Compound & Space group & Method & Result \\
\hline
Gd1 K1 O2 & R$\bar{3}$m & DFT (r2SCAN) & average Bader volume of K 18.9 Å^3; average Bader volume of Gd 15.0 Å^3; average Bader volume of O 16.3 Å^3 \\
Cr1 Mo3 & Cmmm & DFT (r2SCAN) & average Bader volume of Mo 15.8 Å^3; average Bader volume of Cr 12.6 Å^3 \\
BaSrAu & C2/m & r²SCAN+rVV10 & average Bader volume of Ba 41.7 Å^3; average Bader volume of Sr 42.5 Å^3; average Bader volume of Au 51.0 Å^3 \\
BiB3O6 & Pca21 & DFT (r2SCAN) & average Bader volume of Bi 17.0 Å^3; average Bader volume of B 1.2 Å^3; average Bader volume of O 11.3 Å^3 \\